Simulation summary

pristine Mo(110), ordered monolayer of the carboxylic acid C9H18O2 (R-COOH → RCOO* + ½ H2, R = octyl), 4.77 molecules per square nanometre, with 1 in the computational cell
functional: rev-vdW-DF2
remark: not checked against measurements
work function of the bare surface: 4.83 eV

pristine Cu(111), ordered monolayer of the sulfonic acid C10H5F17O3S (R-SO3H → RSO3* + ½ H2, R = 1H,1H,2H,2H-perfluorodecyl), 3.64 molecules per square nanometre, with 2 in the computational cell
functional: optB88-vdW on rev-vdW-DF2 geometries
remark: not checked against measurements; noisy by about 0.05 eV
work function of the bare surface: 5.06 eV